First-principles data

r2SCAN gives Sr3Au4 in Immm, orthorhombic (remark: metallic, and in good metals electrons carry most of the heat) a Pugh's ductility index (B/G) of 2.55, a longitudinal wave velocity of 2.87 km/s, a shear-wave speed cs of 1.46 km/s, an average sound velocity of 1.63 km/s, a Debye temperature of 160 K and a minimum lattice thermal conductivity κ_min of 0.35 W m⁻¹ K⁻¹.

r2SCAN gives ScMgAg in Pnma, orthorhombic a volume per atom of 20.7 A^3/atom.

r2SCAN+rVV10 predicts that Y6Bi2Sb3Te in C2/m, monoclinic has a reflectivity (450 nm) of 39 %, a reflectivity (550 nm) of 39 %, a reflectivity (633 nm) of 38 % and a reflectivity (650 nm) of 38 %.

r2SCAN predicts that Ti2PdAu6 in C2/m, monoclinic has a shortest Au–Au distance of 2.76 Å, a Ti–Au nearest-neighbor distance of 2.80 Å and a Pd–Au nearest-neighbor distance of 2.82 Å.